First-principles data

crystal; symmetry; case; method; remark; EA [eV]
Sb4S3Te3; Cm; sheet, 2 layers; PBE+D3(BJ); doubtful; 4.21
InAl2GaAs3Sb; Cm; (010) surface, 10.4 Å film; r2SCAN; -; 4.16
CrI3; P3112; free-standing 2D crystal, 2 monolayers; LDA; -; 4.86
Al5InN6; P31m; (10-10) surface, 9.6-Å-thick slab; PBE; -; 3.65